MACE-MPA-0 (machine-learned potential) predicts that In$_{5}$FeYb (P4/mmm, #123) (remark: not the ground state) has a volume of 23.3 A^3/atom.
PBEsol+SOC gives CoCa$_{3}$O (Pm$\bar{3}$m, #221) (moments aligned ↑↑↓) a net spin moment of 0.07 μB/atom.
GGA-PBEsol predicts that NiPtTi$_{2}$Si$_{2}$ (R3m, #160) has an elastic stiffness constant C$_{44}$ of 79.42 GPa, an isotropic Poisson ratio (VRH) of 0.295, a polycrystalline longitudinal sound velocity of 6.237 km/s, an aggregate shear-wave velocity V$_{S}$ of 3.361 km/s and an elastic Debye temperature θ$_{D}$ of 449.3 K.
vdW-DF gives NiTi$_{6}$S$_{2}$ (P$\bar{6}$2m, #189) a near-Fermi-level density of states (DOS, window half-width ≈ 0.2 eV) of 0.561 states/eV per atom.
GGA-PBEsol predicts that CuAgCo$_{2}$ (Pmma, #51) has a near-Fermi-level density of states (DOS, window half-width ≈ 0.4 eV) of 0.829 states/eV per atom, a spin polarisation near the Fermi level of -53.82 %, a max. atomic spin moment m$_{s}$ of 1.600 Bohr magnetons and a total energy with respect to the P4mm-ordered phase of 0.826 meV/atom.
GGA-PBEsol gives AlGa$_{2}$P$_{3}$ (Cm, #8) (39% unlike-species pairs, Cm ordering) a formation enthalpy of -0.45 eV atom⁻¹.
GGA-PBEsol predicts that CdGaFe$_{6}$ (P4/mmm, #123) (using the Fe$_{6}$GaIn cell parameters) has an elastic stiffness constant C$_{13}$ of 154.6 GPa, an elastic stiffness constant C$_{33}$ of 176.2 GPa, an elastic stiffness constant C$_{44}$ of 122.1 GPa, a max. atomic spin moment m$_{s}$ of 2.556 Bohr magnetons and an isotropic Poisson ratio (VRH) of 0.351.
vdW-DF-C09 predicts that SnPbLa$_{2}$O$_{6}$ (R3, #146) has a theoretical band-gap energy of 2.75 eV.
r²SCAN predicts that Ga$_{2}$Ir$_{4}$Mg$_{4}$SiGe (I4mm, #107) has a ρ of 8.942 g/cm³, a mean nearest-neighbour distance of 2.549 Å, a lattice constant a of 5.821 Å, a c of 12.12 Å and an average distance from the Mg site to its first coordination shell of 2.869 Å.
r²SCAN+D3(BJ) gives W$_{2}$ZrS$_{8}$ (P$\bar{3}$m1, #164) (remark: doubtful) a direction-averaged hole mass m$_{h}$ (harmonic mean) of 0.777 m_e.
HSE03 gives Sn$_{2}$PbCaTe$_{4}$ (P2/m, #10) a theoretical band-gap energy of 0.76 eV.
r²SCAN+rVV10 predicts that Au$_{7}$Nb$_{6}$ (R$\bar{3}$m, #166) has a near-Fermi-level density of states (DOS, window half-width ≈ 0.4 eV) of 0.961 states/eV per atom.
LDA gives ScZrP$_{4}$ (P6/mmm, #191) a theoretical band-gap energy of 0.00 eV.
r²SCAN+rVV10 predicts that C24H28N2O4 (C2/c) (at 2 GPa) has a direction-averaged hole mass m$_{h}$ (harmonic mean) of 2.425 m_e.
vdW-DF predicts that K$_{3}$AsP$_{2}$ (C2/c, #15) (+0.8% [100] uniaxial strain) has a volume of 34.7 A^3/atom.
PET-OMat-S (machine-learned potential) gives Hf4MnPd3 (P4/mmm) (on the lattice of Ti4MnPd3) a B$_{0}$ of 271 GPa.
HSE gives TiTaIrCo5 (Pmm2) a near-Fermi-level density of states (DOS, window half-width ≈ 0.2 eV) of 0.261 states/eV per atom.
r²SCAN+rVV10 gives MoV$_{2}$S$_{4}$Se$_{2}$ (P$\bar{6}$m2, #187) (using the W$_{2}$MoS$_{4}$Se$_{2}$ cell parameters) a net spin moment of 0.22 μB/atom.
GGA-PBEsol gives TaFeAgO6 (P312) (on the lattice of TaRuAgO6) a net spin moment of 0.28 μB/atom.
HSE gives InPt$_{2}$Ca$_{2}$ (C2/c, #15) a theoretical band-gap energy of 0.00 eV.
r²SCAN predicts that Sn$_{2}$CuAuPd$_{4}$ (Pmmm, #47) (-4.5% (001) biaxial strain) has a lattice constant a of 3.769 Å, a unit-cell parameter b of 3.822 Å, a c of 8.721 Å, a ρ of 12.21 g/cm³, a mean nearest-neighbour distance of 2.691 Å and a minimum first-shell coordination distance d$_{min}$ of Sn of 2.698 Å.
PET-OMAD-S (machine-learned potential) predicts that Pb$_{3}$Al$_{2}$La$_{2}$Ge (P3m1, #156) (+1.6% [11$\bar{2}$0] uniaxial strain) has a volume of 27.7 A^3/atom.
PET-MAD-S 1.6 (machine-learned potential) predicts that Hg$_{4}$PbMg$_{2}$Te$_{7}$ (R3m, #160) has a volume of 36.5 A^3/atom.
r²SCAN+SOC predicts that GaIn$_{2}$BP$_{4}$ (I$\bar{4}$2m, #121) has a theoretical band-gap energy of 1.06 eV.